compound; system; theory; remark; result
O diffusion along the Σ5 (210)[001] symmetric tilt grain boundary in fcc Au; -; RPBE; the same calculation in r2SCAN missed its lab check; "energy of the substitutional O above the most stable state of O there 0.06 eV; energy of the interstitial O above the most stable state of O there 0.00 eV"
migration of oxygen in the plane of the coincidence interface between Rh(111) and the N-terminated (111) face of TiN; 16:13 lattice match, 13.9° rotation, strains of -0.4% and -0.4% in TiN; DFT (PBEsol); "the same calculation in r2SCAN missed its lab check; an idealized interface"; energy of the substitutional O above the most stable state of O there 0.00 eV
grain-boundary diffusion of O along the (11-24)[1-100] symmetric tilt boundary of hcp Ru; -; DFT (PBEsol); the same calculation in r2SCAN missed its lab check; "energy of the substitutional O above the most stable state of O there 0.79 eV; energy of the interstitial O above the most stable state of O there 0.00 eV"